N (P63/mmc): calculated and measured properties

Lattice constant a
- calculated, HSE06+D3: 3.668 Å
- measured: 4.03 Å (β)

Density
- calculated, HSE06+D3: 1.075 g/cm³
- measured: 0.982 g/cm³ (β, hcp, 45 K, X-ray diffraction)